Simulation summary

r²SCAN predicts that CaTh(PO4)2 (Pc) has a bulk modulus of 112 GPa.
GGA-PBEsol predicts that Mg$_{2}$Ag$_{2}$In (R3m, rhombohedral) has a bulk modulus of 67 GPa.
r2SCAN+rVV10 predicts that CdCl2 (Pnnm) has a bulk modulus of 41 GPa.
r²SCAN predicts that Yb2MgF6 (P21/c) has a bulk modulus of 61 GPa.